Compound  Symmetry  System  Method  Remark  Result
Sn$_{5}$S$_{8}$Se$_{2}$  C2/m  2D form, 2 layers  r2SCAN+D3(BJ)-ATM  doubtful  m$_{e}$* 0.40 m0
LaAu$_{6}$Si$_{2}$  P4/mmm  substitutional Ge on the Si site, 1 in 8  r2SCAN+rVV10  -  density of states N(E) averaged over approximately E$_{F}$ ± 0.4 eV 0.332 states/eV per atom
(010) HgZn$_{3}$STe$_{3}$ surface  Amm2  17.0 Å film  HSE06  -  electron affinity (EA) 4.7 eV
MnCoB$_{2}$  Pmc2$_{1}$  substitutional Cr on the Mn site, 25% Cr  PBEsol  -  density of states N(E) averaged over approximately E$_{F}$ ± 0.4 eV 0.867 states/eV per atom; spin polarization P close to the Fermi level -5.43 %; net spin magnetic moment per cell 4.244 Bohr magnetons; largest on-site spin moment 1.285 Bohr magnetons